DFT results

r²SCAN gives a (111)-oriented surface of Hf₃Ti₄Fe₁₆In (No. 215) a specific surface energy of 2.62 J m-2.
r²SCAN gives a (011)-oriented surface of VBO₄ (No. 20) a specific surface energy of 0.30 J m-2.
r²SCAN predicts that the (110) surface of LiGe2P3 (Cmc21) has a specific surface energy of 0.61 J m-2.
r²SCAN gives the (20-1) surface of Sr4Nb5O15 (C2/m) a specific surface energy of 1.32 J m-2.
r²SCAN gives a (01-2)-oriented surface of Fe₃ReO₈ (No. 1) (remark: may be polar) a specific surface energy of 0.53 J m-2.
r²SCAN predicts that a (114)-oriented surface of LiMnO₂ (No. 122) has a specific surface energy of 0.67 J m-2.
r²SCAN gives a (20-21)-oriented surface of Sc₃Pt₂In₃ (No. 189) a specific surface energy of 1.27 J m-2.
r2SCAN+rVV10 gives a (113)-oriented surface of ScZr₂NbFe₈ (No. 115) a specific surface energy of 2.81 J m-2.
r²SCAN predicts that a (10-13)-oriented surface of ScNi₃H (No. 194) (NSP calculation) has a specific surface energy of 1.98 J m-2.
r²SCAN predicts that a (110)-oriented surface of PdPt₇ (No. 225) has a specific surface energy of 1.92 J m-2.
r²SCAN gives a (001)-oriented surface of NaAl(SeO₄)₂ (No. 12) a specific surface energy of 0.31 J m-2.
r²SCAN gives a (10-10)-oriented surface of Cr₂Ru₃Al (No. 164) a specific surface energy of 2.70 J m-2.
r²SCAN gives a (112)-oriented surface of Mn₂IrAl (No. 123) a specific surface energy of 1.71 J m-2.
r²SCAN gives the (110) surface of Sr2O(O3) (Cmcm) a specific surface energy of 0.64 J m-2.
r²SCAN predicts that a (001)-oriented surface of inverse spinel Mg₂TiO₄ (No. 74) has a specific surface energy of 1.11 J m-2.
r2SCAN+rVV10 gives the (100) surface of PbCrO4 (I41/amd) (no spin) a specific surface energy of 0.32 J m-2.
r²SCAN gives the (111) surface of Sc6Ni8Ir8Si7 (Fm-3m) (no spin) a specific surface energy of 1.92 J m-2.
r²SCAN gives a (151)-oriented surface of ZrRh₄Ir (No. 65) a specific surface energy of 2.39 J m-2.
r²SCAN predicts that a (01-12)-oriented surface of Mn₄ZnGa (No. 156) has a specific surface energy of 1.38 J m-2.
r²SCAN gives a (001)-oriented surface of Ba₂Sb₂Te₅ (No. 19) a specific surface energy of 0.29 J m-2.
r2SCAN+rVV10 predicts that a (110)-oriented surface of Hg₄Po₃Te (No. 215) has a specific surface energy of 0.24 J m-2.
r²SCAN predicts that a (111)-oriented surface of Mg₃As₂ (No. 206) has a specific surface energy of 0.59 J m-2.
r2SCAN+rVV10 gives the (001) surface of LaNdMn2As2Te2 (Pmm2) a specific surface energy of 0.46 J m-2.
r2SCAN+rVV10 gives a (104)-oriented surface of BaMnCuAsTe (No. 129) (remark: may be polar) a specific surface energy of 0.74 J m-2.
r²SCAN predicts that the (100) surface of FeTaO4 (Pmc21) (remark: perhaps lowered by a distortion) has a specific surface energy of 1.08 J m-2.
r2SCAN+rVV10 gives a (103)-oriented surface of AgInSn₂As₄ (No. 82) a specific surface energy of 0.69 J m-2.
r²SCAN predicts that a (101)-oriented surface of Ba₃RhNb₄O₁₅ (No. 127) has a specific surface energy of 1.01 J m-2.
r²SCAN gives a (001)-oriented surface of Cs₂NiAs₂ (No. 51) (NSP calculation) a specific surface energy of 0.09 J m-2.
r²SCAN predicts that a (210)-oriented surface of Ge₂SiO₆ (No. 136) has a specific surface energy of 1.47 J m-2.
r2SCAN+rVV10 predicts that a (203)-oriented surface of K₅Ti₆Te₁₂ (No. 8) has a specific surface energy of 0.35 J m-2.
r²SCAN predicts that a (114)-oriented surface of Ti₂MoFe₆ (No. 141) has a specific surface energy of 2.71 J m-2.
r²SCAN predicts that a (110)-oriented surface of MnCoAl (No. 136) has a specific surface energy of 1.70 J m-2.